formula & symmetry & case & functional & remark & result \\
\hline
IrSiZr & - & (100) surface slab, ≈13 Å thick, Si → Pb substitution at the outermost Si sites & PBEsol & - & DOS near E$_F$ (about ±0.2 eV) 0.747 states/eV per atom \\
Ag$_4$Cu (001) & C2/m & slab thickness = 11.4 Å & PBEsol & - & DOS near E$_F$ (about ±0.2 eV) 0.301 states/eV per atom \\
Al$_5$Co$_2$Ta (100) & I4/mmm & slab thickness = 3.9 Å & r2SCAN & - & DOS near E$_F$ (about ±0.2 eV) 0.592 states/eV per atom; spin polarisation in the vicinity of the Fermi level -21.31 %; highest spin moment of any atom 1.347 μ_B \\
C$_6$Hf$_5$Sc & - & (010) surface slab, slab thickness ca. 10 Å, Miller indices {110} in the underlying cubic lattice, Ta substitution at the outermost Hf positions & r2SCAN & - & DOS near E$_F$ (about ±0.2 eV) 0.467 states/eV per atom \\
AlAu$_2$ & - & (110) surface slab, approximately 8 Å thick & HSEsol & - & DOS near E$_F$ (about ±0.2 eV) 0.299 states/eV per atom \\
As$_2$KRh$_2$ & I4/mmm & - & PBEsol & - & DOS near E$_F$ (about ±0.2 eV) 0.321 states/eV per atom \\
Al$_4$AuPd (101) & P4/mmm & slab thickness = 3.4 Å & LDA & doubtful & DOS near E$_F$ (about ±0.2 eV) 0.403 states/eV per atom \\
Cu$_2$Pd$_2$Sn & C2/m & - & HSE06 & - & DOS near E$_F$ (about ±0.2 eV) 0.298 states/eV per atom \\
Zr4N5 & - & (100) film, about 11 Å thick & SOGGA & - & DOS near E$_F$ (about ±0.2 eV) 0.155 states/eV per atom \\
Ta$_2$TiW$_8$ & - & (001) surface slab, ~14 Å thick, indexed on the ordered crystal's axes & HSE06 & - & DOS near E$_F$ (about ±0.2 eV) 0.534 states/eV per atom \\
Ge$_3$SiTiW (100) & C2 & slab thickness = 4.2 Å & r2SCAN & - & DOS near E$_F$ (about ±0.2 eV) 0.521 states/eV per atom \\
Ge$_2$YZn$_2$ (001) & Cmcm & slab thickness = 7.9 Å & rev-vdW-DF2 & - & DOS near E$_F$ (about ±0.2 eV) 0.432 states/eV per atom \\